DFT results

the bands' velocities (r2SCAN, with PBEsol's spin-orbit correction) predicts that ScHf4N5 [I4/m] has a r2SCAN plasma frequency of 7.75 eV.
HSE06 gives corundum-type Mg<sub>4</sub>Nb<sub>2</sub>O<sub>9</sub> a lattice thermal conductivity along the a axis at room temperature from the Boltzmann transport equation with HSE06 of 6.95 W/m-K, a lattice thermal conductivity κ<sub>b</sub> at room temperature from HSE06 BTE calculations of 6.95 W/m-K, a phonon thermal conductivity along c at room temperature from Boltzmann transport calculations with the HSE06 hybrid functional of 7.47 W/m-K, a phonon mean free path at which the normalized cumulative κ<sub>L</sub> reaches 0.5 (BTE with HSE06, T = 300 K) of 40.9 nm, a mean phonon thermal conductivity κ<sub>ph</sub> at room temperature for isotopically pure material (Boltzmann transport, HSE06) of 7.20 W/m-K and a HSE06-BTE ratio of four-phonon to total scattering for heat-conducting modes at room temperature of 5.3 %.
r2SCAN, from the Fermi surface predicts that Hf2Ge [I4/mcm] has a mean plasma frequency of 3.78 eV.
r2SCAN predicts that the (10-14) surface of Ca2ZnGe3 [P63/mmc] has a surface energy γ of 0.80 J/m^2.
G0W0 from r2SCAN gives Li<sub>3</sub>GaSiO<sub>5</sub> [Pna2<sub>1</sub>] (start: r²SCAN) a minimum direct G0W0 band gap (r2SCAN starting point) of 7.49 eV and an E<sub>g</sub>,dir − E<sub>g</sub> (G0W0 on r2SCAN) of 0.16 eV.
r2SCAN+rVV10 gives Ca<sub>2</sub>Sb<sub>2</sub>S<sub>5</sub> [P2<sub>1</sub>/c] a modulus of elasticity in shear of 22 GPa and a tensile modulus of 54 GPa.
r2SCAN+rVV10 gives PaVO5 [C2/c] a magnetic moment per atom of 0.00 μ_B/atom.
HSE06 gives orthorhombic lutetium molybdate a static relative permittivity of 6.9.